r2SCAN gives the 121Sb Mössbauer parameters of Sm9Sb5O5 in P4/n, tetragonal a mean isomer shift against InSb of 1.54 mm/s.
r²SCAN+rVV10 predicts that the 121Sb Mössbauer spectrum of Rb2SbCl3F2 in P-1 has a mean isomer shift against InSb of -7.71 mm/s.
r2SCAN predicts that the 121Sb Mössbauer parameters of Ti5Sb3 in Pnma, orthorhombic has a mean isomer shift against InSb of 2.07 mm/s.
r²SCAN+rVV10 gives the 121Sb Mössbauer parameters of CaSb2S4 in C2, monoclinic a mean isomer shift against InSb of -5.28 mm/s.
r2SCAN gives the 121Sb Mössbauer parameters of Sr3Pd6Sb5 in Pmmn, orthorhombic a mean isomer shift against InSb of 0.79 mm/s.
r²SCAN+rVV10 gives the 121Sb Mössbauer spectrum of Sb3AsTe3 in R-3m a mean isomer shift against InSb of -5.08 mm/s.
r2SCAN gives the 121Sb Mössbauer parameters of Sr2Cu4AuSb3 in P-4m2, tetragonal a mean isomer shift against InSb of 1.24 mm/s.
r²SCAN+rVV10 predicts that the 121Sb Mössbauer parameters of InSb3Se6 in P21/m, monoclinic has a mean isomer shift against InSb of -5.64 mm/s.
r²SCAN+rVV10 gives the 121Sb Mössbauer parameters of Sb4O5F2 in P21, monoclinic a mean isomer shift against InSb of -4.29 mm/s.
r2SCAN gives the 121Sb Mössbauer parameters of CaRuSb2 in P4/nmm, tetragonal a mean isomer shift against InSb of -0.13 mm/s.
r2SCAN predicts that the 121Sb Mössbauer parameters of FePdSb4 in P2/m, monoclinic has a mean isomer shift against InSb of -0.66 mm/s.
r2SCAN gives the 121Sb Mössbauer parameters of Sr2Rh3CuSb4 in P-4m2, tetragonal a mean isomer shift against InSb of 1.44 mm/s.
r²SCAN+rVV10 gives the 121Sb Mössbauer parameters of La8GaSb5 in I-4, tetragonal a mean isomer shift against InSb of 1.24 mm/s.
r²SCAN+rVV10 predicts that the 121Sb Mössbauer spectrum of Ba3Sb2F in Cmcm has a mean isomer shift against InSb of 0.49 mm/s.
r²SCAN+rVV10 gives the 121Sb Mössbauer spectrum of C6H18CoHgN4S5Sb2 in P-1 a mean isomer shift against InSb of -3.91 mm/s.
r²SCAN+rVV10 gives the 121Sb Mössbauer spectrum of Bi2Sb3 in Cm a mean isomer shift against InSb of -2.24 mm/s.
r2SCAN predicts that the 121Sb Mössbauer parameters of Ca2MnSbO6 in P-1, triclinic has a mean isomer shift against InSb of 7.96 mm/s.
r²SCAN+rVV10 predicts that the 121Sb Mössbauer parameters of CoPtSb6 in C2/m, monoclinic has a mean isomer shift against InSb of -0.98 mm/s.
r2SCAN gives the 121Sb Mössbauer spectrum of LaNiSb2 in I4/mmm a mean isomer shift against InSb of 0.18 mm/s.
r²SCAN+rVV10 predicts that the 121Sb Mössbauer parameters of Ca2ZnSb2 in P21/c, monoclinic has a mean isomer shift against InSb of 1.23 mm/s.
r²SCAN+rVV10 predicts that the 121Sb Mössbauer spectrum of Sb5O7I in P21/c has a mean isomer shift against InSb of -3.87 mm/s.
r2SCAN gives the 121Sb Mössbauer spectrum of KSb2O4(PO4) in C2/c a mean isomer shift against InSb of 8.49 mm/s.
r²SCAN+rVV10 gives the 121Sb Mössbauer spectrum of Na2CuSb2 in C2/m a mean isomer shift against InSb of 0.01 mm/s.
r2SCAN predicts that the 121Sb Mössbauer parameters of LaRhIrSb2 in P4/nmm, tetragonal has a mean isomer shift against InSb of 2.18 mm/s.